First-principles data

r2SCAN run on amorphous indium zinc oxide with an atomic In:Zn ratio of 1:1, In atom (bonded to 6 O; 3.95 Å from the defect) at interstitial H (charge -1; as a hydroxyl; nearest metals In at 2.6 Å, Zn at 2.6 Å, In at 2.6 Å, In at 2.9 Å and Zn at 2.9 Å) (remark: such values missed their lab check, which had only other elements; a learned potential made the glass; metals trap two of the electrons, and in HSE06 such forms are almost never as stable as charge +1; includes a lasting rearrangement of the glass) finished: indium-115 quadrupolar coupling C_Q = 308 MHz, EFG asymmetry parameter η = 0.58
LAK on r2SCAN geometries run on amorphous multicomponent oxide with In, Ga and Zn cations in a mole ratio of 1:4:1, In atom (bonded to 5 O; 3.48 Å from the defect) at interstitial H (charge -1; as a hydroxyl; nearest metals Zn at 2.3 Å, Ga at 2.3 Å, In at 2.5 Å, Ga at 2.8 Å and Ga at 3.0 Å) (remark: such values missed their lab check, which had only other elements; a learned potential made the glass; metals trap two of the electrons, and in HSE06 such forms are almost never as stable as charge +1; the sign means little, as η is near 1) finished: indium-115 quadrupolar coupling C_Q = -123 MHz
LAK on r2SCAN geometries run on amorphous indium zinc oxide with an atomic In:Zn ratio of 1:5, In atom (bonded to 6 O; 3.60 Å from the defect) at an O vacancy holding one H (charge +1; as H on metal; the missing O was bonded to 4 Zn; nearest metals Zn at 1.9 Å, Zn at 1.9 Å, Zn at 2.1 Å, Zn at 2.6 Å and Zn at 3.2 Å) (remark: such values missed their lab check, which had only other elements; a learned potential made the glass; the sign means little, as η is near 1) finished: indium-115 quadrupolar coupling C_Q = 200 MHz
r2SCAN run on amorphous indium gallium oxide with an atomic In:Ga ratio of 2:1, In atom (bonded to 4 O; to 6 O without the defect; 2.39 Å from the defect) at interstitial H (charge -1; as a hydroxyl; nearest metals Ga at 2.3 Å, In at 2.4 Å, In at 2.5 Å, In at 2.7 Å and In at 2.8 Å) (remark: such values missed their lab check, which had only other elements; a learned potential made the glass; it may ionize in a larger cell; metals trap two of the electrons, and in HSE06 such forms are almost never as stable as charge +1) finished: indium-115 quadrupolar coupling C_Q = -184 MHz, EFG asymmetry parameter η = 0.84
r2SCAN run on amorphous indium zinc oxide with an atomic In:Zn ratio of 2:1, In atom (bonded to 6 O; 3.72 Å from the defect) at interstitial H (charge -1; as H on metal; nearest metals In at 1.9 Å, In at 2.0 Å, Zn at 2.9 Å, In at 3.1 Å and In at 3.1 Å) (remark: such values missed their lab check, which had only other elements; a learned potential made the glass; usually not the lowest form at this charge; the sign means little, as η is near 1) finished: indium-115 quadrupolar coupling C_Q = 199 MHz, EFG asymmetry parameter η = 0.90
LAK on r2SCAN geometries run on am-In₂O₃, In atom (bonded to 6 O; 3.94 Å from the defect) at interstitial H (charge +1; as a hydroxyl; nearest metals In at 2.7 Å, In at 2.7 Å, In at 2.7 Å, In at 3.2 Å and In at 3.8 Å) (remark: such values missed their lab check, which had only other elements; a learned potential made the glass; the structure isn't a minimum in HSE06) finished: indium-115 quadrupolar coupling C_Q = 184 MHz
HSE06 on r2SCAN geometries run on amorphous In-Ga-Zn oxide (In:Ga:Zn = 1:1:2), In atom (bonded to 6 O; 3.23 Å from the defect) at an O vacancy with one H 2.1 Å away (charge -1; as H on metal; the missing O was bonded to 1 Ga and 3 Zn; the metals nearest to the vacant site are Ga at 1.5 Å, Zn at 1.7 Å, Zn at 1.8 Å, Zn at 2.0 Å and Zn at 3.3 Å) (remark: such values missed their lab check, which had only other elements; a learned potential made the glass; it may ionize in a larger cell; metals trap two of the electrons, and in HSE06 such forms are almost never as stable as charge +1) finished: indium-115 quadrupolar coupling C_Q = 133 MHz
LAK on r2SCAN geometries run on amorphous multicomponent oxide with In, Ga and Zn cations in a mole ratio of 4:1:1, In atom (bonded to 5 O; to 6 O without the defect; 2.50 Å from the defect) at an O vacancy (charge +2; the missing O was bonded to 2 In, 1 Ga and 1 Zn; nearest metals Zn at 2.2 Å, Ga at 2.3 Å, In at 2.5 Å, In at 2.5 Å and Ga at 3.2 Å) (remark: such values missed their lab check, which had only other elements; a learned potential made the glass; includes a lasting rearrangement of the glass) finished: indium-115 quadrupolar coupling C_Q = 173 MHz
LAK on r2SCAN geometries run on amorphous indium gallium oxide with an atomic In:Ga ratio of 1:5, In atom (bonded to 6 O; 3.95 Å from the defect) at an O vacancy (charge +2; the missing O was bonded to 3 Ga; nearest metals Ga at 1.6 Å, Ga at 2.0 Å, Ga at 2.1 Å, In at 2.9 Å and Ga at 3.6 Å) (remark: such values missed their lab check, which had only other elements; a learned potential made the glass) finished: indium-115 quadrupolar coupling C_Q = 206 MHz
LAK on r2SCAN geometries run on amorphous multicomponent oxide with In, Ga and Zn cations in a mole ratio of 10:1:1, In atom (bonded to 5 O; 3.86 Å from the defect) at an O vacancy (charge 0; the missing O was bonded to 4 In; nearest metals In at 1.4 Å, In at 2.1 Å, In at 2.2 Å, In at 2.5 Å and In at 3.8 Å) (remark: such values missed their lab check, which had only other elements; a learned potential made the glass; it may ionize in a larger cell; the sign means little, as η is near 1) finished: indium-115 quadrupolar coupling C_Q = 248 MHz
LAK on r2SCAN geometries run on amorphous multicomponent oxide with In, Ga and Zn cations in a mole ratio of 5:1:6, In atom (bonded to 4 O and 1 H; to 5 O without the defect; 2.17 Å from the defect) at an O vacancy holding two H (charge +2; as one H on metal and a hydroxyl; the missing O was bonded to 2 In and 1 Ga; nearest metals Ga at 1.8 Å, In at 2.3 Å, In at 2.4 Å, Zn at 3.4 Å and Zn at 3.7 Å) (remark: such values missed their lab check, which had only other elements; a learned potential made the glass) finished: indium-115 quadrupolar coupling C_Q = -331 MHz
HSE06 on r2SCAN geometries run on amorphous multicomponent oxide with In, Ga and Zn cations in a mole ratio of 2:1:3, In atom (bonded to 6 O at 2.11 to 2.31 Å), defect-free, quenched sample 4 (remark: such values missed their lab check, which had only other elements; a learned potential made the glass) finished: indium-115 quadrupolar coupling C_Q = 222 MHz
LAK on r2SCAN geometries run on amorphous In-Ga-Zn oxide (In:Ga:Zn = 2:3:1), In atom (bonded to 4 O and 1 H; to 5 O without the defect; 1.88 Å from the defect) at interstitial H (charge -1; as H on metal; nearest metals Ga at 1.7 Å, In at 1.9 Å, Ga at 2.8 Å, Ga at 3.0 Å and Ga at 3.0 Å) (remark: such values missed their lab check, which had only other elements; a learned potential made the glass; usually not the lowest form at this charge) finished: indium-115 quadrupolar coupling C_Q = 237 MHz
HSE06 on r2SCAN geometries run on am-InGaZnO₄, In atom (bonded to 5 O; 3.77 Å from the defect) at interstitial H (charge +1; as a hydroxyl; nearest metals Ga at 2.3 Å, In at 2.5 Å, Zn at 2.5 Å, In at 2.8 Å and In at 3.4 Å) (remark: such values missed their lab check, which had only other elements; a learned potential made the glass; includes a lasting rearrangement of the glass) finished: indium-115 quadrupolar coupling C_Q = -242 MHz
HSE06 on r2SCAN geometries run on amorphous indium zinc oxide with an atomic In:Zn ratio of 1:2, In atom (bonded to 5 O at 2.10 to 2.26 Å), defect-free, quenched sample 6 (remark: such values missed their lab check, which had only other elements; a learned potential made the glass) finished: indium-115 quadrupolar coupling C_Q = -191 MHz
LAK on r2SCAN geometries run on amorphous indium gallium oxide with an atomic In:Ga ratio of 3:1, In atom (bonded to 5 O; to 6 O without the defect; 2.36 Å from the defect) at an O vacancy (charge +2; the missing O was bonded to 4 In; nearest metals In at 2.2 Å, In at 2.4 Å, In at 2.7 Å, In at 2.7 Å and In at 3.3 Å) (remark: such values missed their lab check, which had only other elements; a learned potential made the glass; includes a lasting rearrangement of the glass) finished: indium-115 quadrupolar coupling C_Q = 284 MHz
r2SCAN run on amorphous indium zinc oxide with an atomic In:Zn ratio of 5:1, In atom (bonded to 6 O; 3.63 Å from the defect) at an O vacancy (charge +2; the missing O was bonded to 2 In and 1 Zn; nearest metals Zn at 2.1 Å, In at 2.5 Å, In at 2.5 Å, Zn at 2.6 Å and In at 3.4 Å) (remark: such values missed their lab check, which had only other elements; a learned potential made the glass; the sign means little, as η is near 1) finished: indium-115 quadrupolar coupling C_Q = 134 MHz, EFG asymmetry parameter η = 1
LAK on r2SCAN geometries run on amorphous indium gallium oxide with an atomic In:Ga ratio of 1:2, In atom (bonded to 6 O; to 5 O without the defect; 3.65 Å from the defect) at an O vacancy holding one H (charge +1; as H on metal; the missing O was bonded to 1 In and 2 Ga; nearest metals Ga at 1.7 Å, In at 2.2 Å, Ga at 2.4 Å, In at 3.2 Å and Ga at 3.6 Å) (remark: such values missed their lab check, which had only other elements; a learned potential made the glass) finished: indium-115 quadrupolar coupling C_Q = 239 MHz
HSE06 on r2SCAN geometries run on amorphous In-Ga-Zn oxide (In:Ga:Zn = 5:1:3), In atom (bonded to 5 O at 2.05 to 2.21 Å), defect-free, quenched sample 6 (remark: such values missed their lab check, which had only other elements; a learned potential made the glass) finished: indium-115 quadrupolar coupling C_Q = -189 MHz
r2SCAN run on amorphous indium gallium oxide with an atomic In:Ga ratio of 1:1, In atom (bonded to 6 O; 3.70 Å from the defect) at an O vacancy with one H 2.6 Å away (charge -1; as H on metal; the missing O was bonded to 2 In and 1 Ga; the metals nearest to the vacant site are Ga at 1.6 Å, In at 1.9 Å, In at 2.0 Å, Ga at 3.6 Å and In at 3.7 Å) (remark: such values missed their lab check, which had only other elements; a learned potential made the glass; metals trap two of the electrons, and in HSE06 such forms are almost never as stable as charge +1; the sign means little, as η is near 1) finished: indium-115 quadrupolar coupling C_Q = -156 MHz, EFG asymmetry parameter η = 0.96
HSE06 on r2SCAN geometries run on amorphous multicomponent oxide with In, Ga and Zn cations in a mole ratio of 1:1:4, In atom (bonded to 5 O; 3.68 Å from the defect) at an O vacancy holding one H (charge -1; as H on metal; the missing O was bonded to 1 Ga and 2 Zn; nearest metals Ga at 1.6 Å, Zn at 1.7 Å, Zn at 2.3 Å, Zn at 3.1 Å and Zn at 3.2 Å) (remark: such values missed their lab check, which had only other elements; a learned potential made the glass; metals trap two of the electrons, and in HSE06 such forms are almost never as stable as charge +1) finished: indium-115 quadrupolar coupling C_Q = -286 MHz
LAK on r2SCAN geometries run on amorphous multicomponent oxide with In, Ga and Zn cations in a mole ratio of 3:2:1, In atom (with a share of the trapped electrons; neighbours O at 2.11, 2.13, 2.14, 2.16 and 2.46 Å; nearest metal In at 2.96 Å; 2.21 Å from the defect) at an O vacancy with one H 2.0 Å away (charge -1; as H on metal; the missing O was bonded to 3 In and 1 Ga; the metals nearest to the vacant site are Ga at 1.8 Å, In at 1.8 Å, In at 2.2 Å, In at 2.4 Å and Ga at 3.8 Å) (remark: such values missed their lab check, which had only other elements; a learned potential made the glass; it may ionize in a larger cell; metals trap two of the electrons, and in HSE06 such forms are almost never as stable as charge +1) finished: indium-115 quadrupolar coupling C_Q = 150 MHz, EFG asymmetry parameter η = 0.70
r2SCAN run on amorphous In-Ga-Zn oxide (In:Ga:Zn = 2:1:1), In atom (bonded to 5 O; 2.14 Å from the defect) at an O vacancy (charge +2; the missing O was bonded to 2 In, 1 Ga and 1 Zn; nearest metals In at 2.1 Å, Ga at 2.4 Å, In at 2.7 Å, Zn at 2.7 Å and In at 3.5 Å) (remark: such values missed their lab check, which had only other elements; a learned potential made the glass) finished: indium-115 quadrupolar coupling C_Q = 142 MHz, EFG asymmetry parameter η = 0.60
LAK on r2SCAN geometries run on amorphous In-Ga-Zn oxide (In:Ga:Zn = 3:1:1), In atom (bonded to 6 O; 3.95 Å from the defect) at an O vacancy (charge 0; the missing O was bonded to 2 In and 1 Ga; nearest metals In at 1.4 Å, Ga at 1.8 Å, In at 2.9 Å, In at 3.3 Å and Zn at 3.5 Å) (remark: such values missed their lab check, which had only other elements; a learned potential made the glass; includes a lasting rearrangement of the glass) finished: indium-115 quadrupolar coupling C_Q = 137 MHz
HSE06 on r2SCAN geometries run on amorphous multicomponent oxide with In, Ga and Zn cations in a mole ratio of 2:1:2, In atom (bonded to 6 O; 3.72 Å from the defect) at interstitial H (charge +1; as a hydroxyl; nearest metals Zn at 2.5 Å, In at 2.7 Å, Zn at 2.7 Å, In at 2.8 Å and In at 3.5 Å) (remark: such values missed their lab check, which had only other elements; a learned potential made the glass; includes a lasting rearrangement of the glass; the sign means little, as η is near 1) finished: indium-115 quadrupolar coupling C_Q = -82 MHz